Simulation summary

compound	system	theory	remark	initial-state oxygen 1s core-electron binding energy minus its mean value in the film without defects [eV]	initial-state O 1s core-level binding energy shift relative to the same atom in the defect-free structure [eV]
amorphous InGaZnO₄ (a-InGaZnO₄)	O atom (bonded to 1 In, 2 Ga and 1 Zn; 2.61 Å from the defect) at an O vacancy holding two H (charge 0; as two H on metals; the missing O was bonded to 3 In and 1 Zn; nearest metals Zn at 1.9 Å, In at 2.2 Å, In at 2.2 Å, In at 2.3 Å and Zn at 3.0 Å)	DFT (r2SCAN)	not checked against measurements; a learned potential made the glass; with the core hole its sign may differ	0.74	0.29